First-principles data

With RPBE//rev-vdW-DF2, we obtain for the reaction Ru(cymene)(tmm)* → Ru(cyclo[C(CH(CH3)2)CHCHC(CH2)CHCH])(tmm)* + H* on Ru(0001) (cymene: p-cymene, tmm: trimethylenemethane) (remark: the reactant is unbound in this method, so this means little) an activation barrier from the adsorbed reactant of 0.38 eV.

Calculations on the (CH3)2NNH2* fragmentation step giving N(CH3)2* + NH2* on an Mo(110) slab with r²SCAN+rVV10//rev-vdW-DF2 (remark: the same calculation in rev-vdW-DF2 missed its lab check) yield an activation barrier from the adsorbed reactant of 0.45 eV and an energy of the transition state relative to the gas-phase reactant of -1.52 eV.